Within DFT (PBE), orthorhombic Y2InN3 [No. 71] is found to have a calculated band gap of 1.3 eV.